* Ni<sub>2</sub>ScTe<sub>3</sub> [P2<sub>1</sub>/m, No. 11]: r2SCAN+rVV10 atomic volume 23.9 Å³ per atom